First-principles data

r²SCAN+rVV10 run on hybrid organosilica glass (SiCOH) with CH2 substituted for one in four bridging oxygens (simulation cell Si32C16O48H32), reaction Si-O + HBr → Si-Br + H-O of one molecule with one Si-O bond, for one 1.64 Å Si–O bond selected for low transition-state energy, attacked Si coordinated by 3 O and 1 C, leaving O by 2 Si, Si–O–Si angle 135° (remark: the glass is a bond-switching model; rough, as the saddle's unstable mode wasn't resolved) finished: ZPE correction to the barrier measured from the separated reactants (free gas and empty glass) = 0.12 eV
HSE06 run on wurtzite AlN with Ga on 8.33% of the cation sites and La on 8.33% of the cation sites, stress-free, one quasi-random Al40Ga4La4N48 cell, single domain (remark: not checked against measurements) finished: stiffness matrix element C11 = 334 GPa, stiffness matrix element C12 = 134 GPa, stiffness matrix element C13 = 109 GPa, stiffness matrix element C33 = 333 GPa, stiffness matrix element C44 = 93 GPa
LC-ωPBE-D3(BJ)/SMD//B3LYP-D4 run on Si-C bond breaking by aqueous F⁻ etchant on SiC or SiCO (both represented by the Si(OH)3-CH2SiH3 cluster), microsolvated by 3 extra waters, 1 mol/L etchant, associative route (remark: this method missed its lab check; in ωB97M-V/SMD it lies below a neighboring minimum, so is no barrier from that side) finished: activation free energy from the separated reactants to the first transition state (Si–F bond formation) at 25 °C = 52.1 kJ/mol
HSE06 run on wurtzite cadmium selenide, Ag substituting for Cd finished: zero-phonon line energy E_ZPL for capture of an electron by the defect with charge 0 = 1.20 eV, Franck–Condon relaxation energy on electron trapping by the 0 charge state = 0.16 eV, luminescence peak if a centre of charge 0 captures an electron radiatively = 1.04 eV, PL band width W(300 K) for electron capture by the 0 state = 0.21 eV
ωB97M-V/C-PCM//B3LYP-D4 run on the aqueous cleavage of the Si-O bond of Si(CH3)(OH)2-OSiH3 (a cluster model of a low-k organosilicate) by HF, 3 further explicit waters, etchant at 1 mol/L, associative path (remark: this method missed its lab check; the change with temperature is unreliable) finished: per-bond log10 TST rate (rate in s⁻¹) for 1 M etchant at T = 80 °C = -0.1
ωB97X-D3(BJ) run on gaseous Zr(NCO)4⁻, doublet, anion of: tetrakis(isocyanato)zirconium finished: Hirshfeld charge q(Zr) = 0.75 e, Hirshfeld charge on each isocyanato ligand = -0.44 e, Hirshfeld spin on Zr = 0.79, Hirshfeld spin population on each isocyanato ligand = 0.05
PBEsol run on hcp Ru(0001) / C2/m Al8Mo3(010) junction, stacking from bottom to top, 14:1 coincidence cell, strain ≤ 2.4%, close-packed rows rotated by 9° from one crystal to the next (remark: the same calculation in r2SCAN missed its lab check; an idealized interface) finished: Wad (Al8Mo3 on Ru) = 4.35 J/m²
HSE06 on r²SCAN geometries run on interstitial Zn in borosilicate glass at 4 B : 15 Si, in charge state 0, mean value across supercells (remark: not checked against measurements; the glass is a bond-switching model) finished: migration barrier over 10 Å from the lowest-energy site = 1.21 eV
ωB97X-D3(BJ) run on gaseous SnHF⁺, doublet, cation of: fluorohydridotin finished: Hirshfeld charge q(Sn) = 1.11 e, Hirshfeld charge q(H) = 0.09 e, Hirshfeld charge q(F) = -0.20 e, Hirshfeld spin on Sn = 0.61, Hirshfeld spin on H = 0.31, Hirshfeld spin on F = 0.08
LAK on r²SCAN geometries run on a-InGaZnO4 (low density, 5.53 g/cc), O atom (bonded to 3 In; 3.32 Å from the defect) at an O vacancy (charge 0; the missing O was bonded to 4 In; nearest metals In at 2.0 Å, In at 2.1 Å, In at 2.5 Å, In at 2.5 Å and Ga at 3.5 Å) (remark: such values missed their lab check; a learned potential made the glass) finished: NQCC C_Q for ¹⁷O = 4.61 MHz
RPBE//rev-vdW-DF2 run on the reaction SiBr2(CH3)2* → SiBr2CH3* + CH3* on Mo(110) (remark: the path may rise further; only an estimate, as no saddle converged; further bonds break past the saddle; the reactant is unbound in this method, so this means little; the top lies below the separated reactants or products) finished: ETS − EIS, with the adsorbed reactant as initial state = 0.26 eV
HSE06 on r²SCAN+rVV10 geometries run on polar orthorhombic (Pca21) ZrO2 with Sc on 6.25% of the cation sites, compensating vacancies on 1.56% of the O sites and uncompensated vacancies on 1.56% of the O sites, stress-free, one quasi-random Zr30Sc2O62 cell, uniform polarization reversal with oxygen crossing the cation planes, through Pbcm finished: calculated bandgap (at the transition state) = 1.87 eV
optB88-vdW//rev-vdW-DF2 run on reaction Al(CH3CH(CH2)CH3)(N(CH3)2)* → Al(N(CH3)2)* + CH3CH(CH2)CH3* on Al-terminated Al3Ti(110) (remark: the same calculation in rev-vdW-DF2 missed its lab check; the top lies below the separated reactants or products) finished: ETS − EIS, with the adsorbed reactant as initial state = 0.90 eV
r²SCAN+rVV10 run on bare Cu(111), HfI4 adsorbed on a full inhibitor layer of acetylacetone (enol) (bound by Hacac → C5H7O2* + ½ H2; 2.7 per nm²), 1.48 nm² cell (remark: not checked against measurements; it binds more strongly between the inhibitors) finished: molecular ΔE_ads (negative for binding) = -0.51 eV
ωB97M-V//ωB97X-D3(BJ) run on gaseous MoCpMe(CO)⁺, cation of: carbonyl(cyclopentadienyl)(methyl)molybdenum finished: spin multiplicity of the ground state = 2
one-shot HSE06 on r²SCAN+rVV10 orbitals and geometries run on slab model of the orthorhombic Pca21 HfO2 (001) surface (free-standing, 6 cation layers), P ∥ c, Cl⁻(ads) on the P+ face and H⁺(ads) on the P− face, 1 of each per 26 Å² cell (remark: not checked against measurements; rough, as the bare film leaves this phase) finished: energy of reaction of the pristine film with HCl, per charge pair formed on its faces (negative if exothermic) = -0.679 eV
transition-state theory on ωB97M-V//r²SCAN+rVV10 run on dried amorphous SiO2 surface exposing strained Si sites (free OH density 1.4 nm⁻²), reaction SiH3Cl → SiH3* + Cl* (opening one of the surface's Si-O bonds), lateral cell area 1.45 nm², under 10 Pa of gas (remark: r2SCAN+rVV10 missed its lab check on sticking probabilities; an unconfirmed saddle; one patch of a glass that a learned potential made; the slab has a lower form; with estimated vibrations) finished: Arrhenius activation energy for reaction from the adsorbed state (250 °C) = 0.38 eV, log10 of the rate constant from the adsorbed state in s⁻¹ at 250 °C = 8.3, log kb (base 10, backward reaction, s⁻¹) at 250 °C = 1.2, log10 of the forward rate per site in s⁻¹ at 250 °C, ignoring the reverse reaction = 1.0
ωB97M-V/SMD//B3LYP-D4 with 12 explicit outer waters and a learned potential's vibrations run on aqueous conversion of [VO2(C2H4NO2)(H2O)] (trigonal bipyramidal, singlet, ligand bound by 1 amine N and 1 carboxyl O) to [VO2(C2H5NO2)(OH)] (tetrahedral, singlet, ligand bound by 1 carboxyl O, protonated at amine N), balanced by liquid water; ligand, in any protonation state: glycinate (remark: not checked against measurements; unsure by about 10 kJ/mol) finished: ΔG° at 25 °C = 9.0 kJ/mol
r2SCAN run on the Σ17 (410)[001] symmetric tilt grain boundary in fcc Rh finished: smallest distance between two Rh atoms = 2.42 Å
scalar-relativistic MP2 run on isolated neutral Ca–Cs atom pair, ΔE = E_pair − ΣE_atom, lowest electronic state identified (remark: not checked against measurements) finished: interaction potential at an internuclear distance of 0.4 Å = 3436.4 eV, interaction potential at an internuclear distance of 0.45 Å = 2509.5 eV, interaction potential at an internuclear distance of 0.5 Å = 1874.4 eV, interaction potential at an internuclear distance of 0.6 Å = 1064.4 eV, interaction potential at an internuclear distance of 0.7 Å = 643.8 eV, interaction potential at an internuclear distance of 0.8 Å = 417.5 eV
r²SCAN+rVV10 run on AlN (wurtzite), In content 4.17% and Gd content 4.17% of cation sites, zero stress, one Al44In2Gd2N48 special quasirandom structure (SQS) (remark: this method missed its lab check) finished: optical dielectric constant normal to the c-axis = 4.46, optical dielectric constant along the c-axis = 4.63
B2GP-PLYP-D3(BJ)//ωB97X-D3(BJ) run on gaseous CH3OO⁺, triplet, cation of: methylperoxyl radical (remark: the singlet is spin-contaminated, so the true gap may differ much; the ion is at best metastable) finished: ΔE_elec(singlet − triplet) = 0.25 eV
r²SCAN + Boltzmann transport with a constant mean free path run on α-ThSi2-type lanthanum digermanide, at the r2SCAN equilibrium geometry (remark: this method missed its lab check) finished: apparent Hall density at T = 295 K based on the magnitude of the average RH = 1.04 ×10²² cm⁻³, carrier Hall mobility normalised to a mean free path of 1 nm at 295 K = 3.15 cm²/(V s)
optB88-vdW//rev-vdW-DF2 run on CH2C on the Ni/Si-terminated NiSi(010) surface (b < a < c setting) (remark: the same calculation in rev-vdW-DF2 missed its lab check) finished: ΔE_form (ref. CH4(g) and H2(g)) = 1.71 eV
ωB97M-V//ωB97X-D3(BJ) run on the gas-phase dissociation CoCl(NH2)⁺ → Co(NH2) + Cl⁺ (remark: not checked against measurements; a ground state's spin is unsure; spin-contaminated) finished: dissociation energy D_0 = 8.16 eV
HSE06 run on B-Ta2O5 (space group C2/c), Zn on Ta's site, with the pure elements as reservoirs (remark: a hybrid suits this metal reservoir poorly; not checked against measurements) finished: E_form (EF at midgap) = 7.85 eV, favored charge state for the Fermi level at the gap center = -3 e, formation energy E_f of the defect with charge +2 for a Fermi level at the top of the valence band = 6.86 eV, formation energy E_f of the defect with charge +1 for a Fermi level at the top of the valence band = 8.42 eV, formation energy E_f of the defect with charge -3 for a Fermi level at the top of the valence band = 14.99 eV
CCSD(T)//PBE0-D3(BJ) run on gas-phase reaction NiCp2 + NH3 → NiCp(NH2) + CpH (remark: not checked against measurements; a large T1 diagnostic) finished: enthalpy change of the reaction at 298 K = 142.8 kJ/mol
r²SCAN+rVV10 run on EtI adsorbed on Si(100)-(2×1), with one H on each dimer atom, adsorbed as the whole molecule, 0.85 per square nanometre (remark: not checked against measurements) finished: adsorption energy, defined as E(adsorbate/surface) − E(surface) − E(free adsorbate) = -0.30 eV
transition-state theory on optB88-vdW//r²SCAN+rVV10 run on W (110), bare, reaction C5H14NSi* + H2O → SiMe3(NMe2) + OH* at a full inhibitor layer of (dimethylamino)trimethylsilane (bound by SiMe3(NMe2) → SiC5H14N* + ½ H2; 2.0 per nm²), lateral cell area 1.48 nm², under 10 Pa of gas (remark: r2SCAN+rVV10 missed its lab check on layers' densities and losses; the loss may only thin the layer) finished: log10 of the net rate per site in s⁻¹ at 150 °C, ignoring competing reactions = -1.6, log10 of the net rate per site in s⁻¹ at 250 °C, ignoring competing reactions = -1.1, log10 of the net rate per site in s⁻¹ at 350 °C, ignoring competing reactions = -0.8, log10 of the net rate per site in s⁻¹ at 450 °C, ignoring competing reactions = -0.6
spin-polarized r²SCAN+rVV10 on geometries relaxed without spin run on a shorted capacitor of wurtzite Al0.67Sc0.33N (0001) between Ru-ended RuAl(001) electrodes, 8 cation planes thick, ordered alloy with zigzag chains of the rarer cation, CsCl-type RuAl strained to fit the film, abrupt single-domain model (remark: the same calculation in HSE06 missed its lab check; the electrode is strained by up to 5.5%) finished: electron injection barrier at the electrode from which the polarization points away = 1.43 eV, n-type Schottky barrier with polarisation pointing towards the interface = 0.78 eV, hole barrier height for polarization directed away from the interface = 1.73 eV, hole Schottky barrier height with polarization pointing toward the interface = 2.38 eV
HSE06-D3(BJ)//r²SCAN+rVV10 with a ωB97M-V cluster correction run on (0001) surface of β-Si3N4 terminated by NH2 (6.0 nm⁻²) and NH (6.0 nm⁻²), etch step (*N)2SiF2 + MeOH(g) → (*N)SiF2(OCH3) + *NH (MeOH breaking the Si-N back bond; once the site has reacted with 1 HF; the site also has a dative bond to *NH2), simulation box with 1.50 nm² in-plane area (remark: r2SCAN+rVV10 missed its lab check on barriers; other bonds change too) finished: Ea (reverse) = 2.43 eV
optB88-vdW//PBE0-D3(BJ) run on gas-phase reaction CH2CHOH → C2H2 + H2O (remark: the same calculation in ωB97M-V missed its lab check on main-group barriers) finished: ΔH‡_298 (single step) = 313.2 kJ/mol